Calculated properties

At the PET-MAD-S 1.6 (machine-learned potential) level, RuB₂ (Pmmn, #59) (under uniaxial strain of -1.6% in the [100] direction) shows a wavenumber of the lowest-lying optical phonon at the Brillouin zone centre (negative if imaginary) of 136.6 cm-1.
At the DFT-PBE level, HfAg5 (F-43m) (at 10 GPa) shows a N(E) within ~0.2 eV of E_F of 0.607 states/eV per atom.